DFT results

α-cristobalite SiO2(101) surface with 4.9 NH2 groups per nm², butanethiol adsorbed, 1.63 nm² cell by r²SCAN+rVV10 (remark: the slab has a lower form; the surface is metastable, as it has a lower form) => Δμ_z of the cell on adsorption, with z along the outward normal and positive meaning positive end outward -0.20 e Å, shift in the adsorption energy due to zero-point vibrations 0.04 eV, entropy of adsorption in the harmonic approximation at 250 °C and 1 bar -171 J/(mol K)
ordered Hf0.5Zr0.5O2 (P21), B_Hf defect, an ordered alloy by DD-RSH-CAM (remark: this method missed its lab check) => (+/-) thermodynamic transition level above the valence band edge 1.95 eV, (+/-) thermodynamic transition level below the conduction band edge 4.79 eV
aluminum nitride (P63mc), wurtzite structure, in uniaxial strain normal to (11-20), lateral lattice held by HSE06 on r²SCAN geometries (remark: not checked against measurements; in r2SCAN an instability sets in before the peak) => theoretical strength in uniaxial strain estimated at the r2SCAN peak-stress strain 51.9 GPa
gas-phase reaction Al(CH3CH(CH2)CH3)2I → Al(CH3CH(CH2)CH3)(CH3CHCH2)I + CH3 by r²SCAN+rVV10//PBE0-D3(BJ) (remark: not checked against measurements) => Δ_rH(298 K) 284.0 kJ/mol
bare Ru(0001), reaction Ru(tmm)(CO)3 → Ru(tmm)(CO)2* + CO* (Ru(tmm)(CO)3 = tricarbonyl(trimethylenemethane)ruthenium), 1.01 nm² cell, gas at 10 Pa by transition-state theory on r²SCAN+rVV10 (remark: this method missed its lab check on sticking probabilities; an unconfirmed saddle; the adsorbed molecule has a nearly broken bond; with estimated vibrations) => log10 of the attempt frequency for reaction from the adsorbed state in s⁻¹ at 250 °C 13.8, log10[k(250 °C)/s⁻¹] for the adsorbed precursor state reacting 10.2
MoCl5* → MoCl4* + Cl* on Mo(110) already carrying 10.7 × 10¹⁴ H adatoms/cm², 1.12 nm² cell by RPBE//rev-vdW-DF2 (remark: the layer rearranges into a higher form than its reference, and a lower one may exist; an adsorbed state may be short-lived; it may split as it lands; a ligand has nearly left the adsorbed molecule; the saddle has no imaginary mode on a rigid slab) => energy barrier for the surface reaction from the adsorbed initial state 0.02 eV
Au(111) (clean surface), ordered monolayer of the phosphonic acid C12H27O3P (R-PO(OH)2 → RPO3* + H2, R = dodecyl), 4.58 molecules per nm², 1 per cell by rev-vdW-DF2 (remark: this kind of calculation missed its lab check; such tilts were far too large; without the herringbone reconstruction) => chain tilt with respect to the substrate normal 38 degrees
amorphous InGaZnO4, In atom (bonded to 5 O; to 6 O without the defect; 3.72 Å from the defect) at an O vacancy (charge +2; the missing O was bonded to 3 In and 1 Zn; nearest metals Zn at 1.7 Å, In at 2.2 Å, In at 2.3 Å, Ga at 3.1 Å and Ga at 3.3 Å) by HSE06 on r²SCAN geometries (remark: such values missed their lab check, which had only other elements; a learned potential made the glass; includes a lasting rearrangement of the glass) => ¹¹⁵In nuclear quadrupole coupling constant (C_Q) -329 MHz
W_6/m-HfO2(-111) (clean surface), lowest form found, unreacted with the surface by rev-vdW-DF2 (remark: the same calculation in r2SCAN+rVV10 missed its lab check; the program warned about an electronic state) => E_form per atom (vs. bulk metal) 2.70 eV, binding energy per atom relative to free atoms (positive = bound) 6.03 eV
coincidence interface of NiAl(110) with two sheets of graphene, matched at 9:20 surface cells, rotated by 30°, graphene strained by 0.8% and -1.2% by r²SCAN+rVV10 (remark: not checked against measurements; an idealized interface) => W_sep, cleavage plane in NiAl behind its interfacial layer 4.08 J/m²
carbon (Fd-3m), Ru_C defect, neutral by r²SCAN => off-center displacement of Ru 0.00 angstrom
amorphous-phase Al2O3, θ(F) = 7.2 nm⁻², reaction AlH* + F* + SiH4(g) → AlH2* + SiH3F(g) at a top Al atom (originally bonded to 2 O and 2 F), 1.11 nm² cell by ωB97M-V//r²SCAN+rVV10 (remark: not checked against measurements; a state may be metastable; one patch of a glass that a learned potential made; the surface is metastable, as it has a lower form) => ligand uptake energy (negative = exothermic) 1.03 eV